- SnSTe (P3m1): HSE03+SOC (remark: doubtful: it includes the strain energy of another functional's geometry) energy relative to the P2/m structure 48.70 meV/atom
- CoAsO$_{4}$ (Pnc2): r²SCAN (remark: doubtful: it includes the strain energy of another functional's geometry) energy relative to the P2/m structure -17.17 meV/atom